r2SCAN run on TiTa₄C₅ (space group Immm, orthorhombic), (0 1 0) surface plane, film thickness 4.4 Å finished: surface energy = 1.89 J m⁻²
rev-vdW-DF2 run on Rh3Si (space group I4/mcm), (101) surface, 6.5 Å film (remark: doubtful: it includes the strain energy of another functional's geometry) finished: surface energy = 2.26 J m⁻²
r2SCAN run on FeMn₃ (space group I4/mmm, tetragonal), (1 0 0) surface plane, film thickness 3.5 Å (remark: doubtful: it includes the strain energy of another functional's geometry) finished: surface energy = 1.76 J m⁻²
PBEsol run on Ni₄Pt₅Co₄ (space group I4/m, tetragonal), (1 0 1) surface plane, film thickness 10.2 Å finished: surface energy = 2.67 J m⁻²
HISS run on SrMg2As2 (space group P-3m1), (10-11) surface, 16.9 Å film (remark: doubtful: it includes the strain energy of another functional's geometry) finished: surface energy = 0.54 J m⁻²
LDA run on In₂PBi (space group I4̄2d, tetragonal), (1 1 0) surface plane, film thickness 6.7 Å finished: surface energy = 0.58 J m⁻²
r2SCAN run on Sr2CoPtO6 (space group I4/m), (100) surface, 7.9 Å film (remark: doubtful) finished: surface energy = 1.08 J m⁻²
vdW-DF3-opt1 run on ScPt2In (space group Fm-3m), (110) surface, 11.5 Å film (remark: doubtful: it includes the strain energy of another functional's geometry) finished: surface energy = 1.31 J m⁻²